Calculated properties

Q: What does rev-vdW-DF2 give for COOH on the (10-15) surface of ruthenium precovered with 8.9 oxygen atoms per nm² (1.35 nm² cell) (remark: the search may have missed a lower arrangement of the layer)?
A: The shortest O–Ru bond length between adsorbate and surface is 2.17 Å, the shortest C–Ru bond length between adsorbate and surface is 2.07 Å, the r_max(O–C), adsorbate-internal bonds is 1.32 Å and the O–H bond length in the adsorbate is 0.98 Å.

Q: What does r²SCAN ΔSCF on r²SCAN+rVV10 geometries give for a Cl atom (bonded to Ga, and to Hf of the surface; one of 2 alike) of intact adsorbed GaCl3 on hydroxylated m-HfO2(-111) with terminal and bridging OH coverages of 2.3 and 2.3 nm⁻² (coverage 0.76 per nm²) (remark: its lab check passed, but had no case like this)?
A: The Cl 2p3/2 BE (vs. E_vac of the adsorbate-free surface, one-point calibration to experiment) is 204.32 eV.

Task: estimate the r²SCAN+rVV10 result for the band of the rock of SiH3 bonded to Ge (2 modes per cell) at the reacting site after the step SiH3CH3(g) → SiH3* + CH3* (at neighbouring atoms of two dimers in one row (bare Ge and bare Ge)) on otherwise H-terminated Si(001)-2×1 (2.4 nm² cell) (remark: not checked against measurements; the product may have lower forms).
Answer: per-cell infrared absorption intensity for light polarized normal to the surface 0.9 km/mol

Q: What does ωB97M-V/SMD//B3LYP-D4 give for the aqueous oxidation of the Si-Si bond of SiH(OH)-SiH2 in the ring SiH(OH)(SiH2)5 (a cluster model of amorphous silicon) by peracetic acid (3 further explicit waters, etchant at 1 mol/L, multistep oxidation) (remark: this method missed its lab check; the change with temperature is unreliable)?
A: The Gibbs free energy of activation ΔG‡ at 80 °C for the greatest climb from the reactants or any previously reached minimum is 88.9 kJ mol⁻¹ and the log10 k (Eyring, per bond, k in s⁻¹, 80 °C, 1 M etchant) is -0.3.